Computed values

ZrNiCuAl in F-43m (-0.75% biaxial strain in the (001) plane) was studied in PBEsol, where its lowest zone-center optical phonon frequency (negative if imaginary) equals 122.7 1/cm. the indium niobium oxide In3NbO4 in Imm2 was studied in PBEsol, where its calculated minimum direct band gap equals 1.812 eV. Cs2RbK3At6 in Cm was studied in PET-MAD-S 1.6 (machine-learned potential), where its Voigt–Reuss–Hill shear modulus equals 2.78 GPa, its polycrystalline Young's modulus (Hill) equals 7.50 GPa, its largest normal-mode wavenumber at the simulation cell's Brillouin-zone center equals 109.6 1/cm, its ΔE_mix vs. P-3m1 CsK2At3 and P-3m1 CsRb2At3 equals 1.063 meV atom⁻¹, its ν (Hill average) equals 0.347 and its longitudinal sound speed in the polycrystalline material equals 1.661 km/s. Within PBEsol, Sn4O5 in I4/m is found to have a formation energy of -1.0 eV/atom. Within LDA, Pb3SeTe2 in Immm (+2% (001) biaxial strain) is found to have an energy relative to the unstrained structure of 7.614 meV atom⁻¹ and a direction-averaged in-plane stress σip (positive for tension) of 1.880 GPa. Within PBEsol, the rubidium silver copper telluride Rb2AgCuTe2 in P-6m2 (remark: without LO-TO splitting) is found to have a maximum zone-center phonon frequency (no LO-TO splitting) of 175 1/cm. Within PBEsol, intermetallic MoRhAl in I4mm is found to have a lowest zone-center optical phonon frequency (negative if imaginary) of 177.8 1/cm, a ρab (phonon-limited, 300 K) of 25.38 μΩ-cm, a ρc (phonon-limited, 300 K) of 60.92 μΩ-cm, an e-ph coupling constant of 0.439 and an electron mean free path at 300 K of 7.634 nm. the magnesium mercury zinc selenide MgHgZnSe3 in Cm was studied in PBEsol, where its calculated energy band gap equals 0.7 eV.